Formula & Space group & Functional & Bulk modulus B0 [GPa] \\
\hline
GaAlS2Se & #8 & DFT (PBEsol) & 33 \\
SnGe3Si6 & #44 & DFT (LDA) & 83 \\
CdHg2ZnTe4 & #6 & Stillinger-Weber (force field) & 45 \\
ScZnIn & #216 & SevenNet-l3i5 (machine-learned potential) & 61 \\
ScMoN3 & #40 & DFT (PBEsol) & 144 \\
Nb5W & C2/m & DFT (PBEsol) & 200 \\
Mg2La3Ga & #65 & PET-OMat-S (machine-learned potential) & 37 \\
CdZn3Se3Te & #8 & Stillinger-Weber (force field) & 67 \\
Zr3FeZn2 & P4/mmm & DFT (PBEsol) & 127 \\
Cd2BrCl5 & #5 & DFT (PBEsol) & 2 \\
SrCa2Se3 & P-3m1 & MACE-MPA-0+D3(BJ) (machine-learned potential) & 52 \\
FrInSe2 & #166 & HISS & 42 \\
BaLa2ZnTe5 & #140 & DFT (PBEsol) & 42 \\
CuSiPS & #160 & DFT (PBEsol) & 100 \\
MgYAu2Hg2 & P-3m1 & DFT (PBEsol) & 88 \\
SrMg7O8 & #156 & BEEF-vdW & 100 \\
BaMg3C4N8 & R-3m & PET-OMAD-S (machine-learned potential) & 78 \\
Sr8RuRh3 & #221 & MACE-MPA-0 (machine-learned potential) & 26 \\
TiMoCN & P4mm & DFT (PBEsol) & 318 \\
half-Heusler LiAlSn & #216 & PET-MAD-S 1.6 (machine-learned potential) & 50 \\
KLaIn2I5Cl & P1 & DFT (PBEsol) & 11 \\
MoWTi2Si4 & #25 & SevenNet-l3i5 (machine-learned potential) & 168 \\
MgHg2Se2Te & Imm2 & N12 & 42 \\
HfAg2In & #216 & DFT (PBEsol) & 114 \\
BaMgAgGe2 & #119 & PET-OMAD-S (machine-learned potential) & 54 \\
ScPt8 & #139 & SevenNet-0 (machine-learned potential) & 207 \\
YScPtPd & #216 & hybrid DFT (HSE06) & 116 \\
InGa5P6 & P3m1 & DFT (PBEsol) & 80 \\
In3BN2P2 & #115 & DFT (r2SCAN) & 118 \\
AgAsF4 & #123 & DFT (PBEsol) & 98 \\
Bi4Se4IBr3 & #8 & PET-OMat-S+D3(BJ) (machine-learned potential) & 20 \\
Zr2CO & #123 & DFT (PBEsol) & 237 \\